compound, space group, system, functional, result
Pt6MnCr, "P4/mmm, #123", +2% isotropic strain within the (110) plane, PBEsol+DMFT, largest paramagnetic-state d-shell local moment at long times 4.029 Bohr magnetons; largest equal-time local magnetic moment of any d shell 4.126 Bohr magnetons
TaCoNi2, I4/mmm, -, r2SCAN meta-GGA, average DOS within approximately ±0.2 eV of the Fermi level 1.190 states/eV per atom; Fermi-surface average of vF 1.509 10⁵ m/s; total-energy difference E − E_Amm2 55.64 meV/atom
Pd5TaSi, "P4/mmm, #123", -, PET-OMat-S (machine-learned potential), C44 73.28 GPa; Hill-averaged Poisson ratio 0.347; longitudinal wave speed cL in a polycrystal 4.774 km s⁻¹; polycrystalline shear wave velocity 2.308 km s⁻¹; elastic-constant Debye temperature TD 309.4 K
Ga3Al2N3As2, "C2, #5", -1.5% isotropic strain within the (001) plane, DFT (PBEsol), hole effective mass (harmonic mean over directions) 1.255 m0; E_strain 4.600 meV/atom; mean in-plane normal stress in the tension-positive convention -3.347 GPa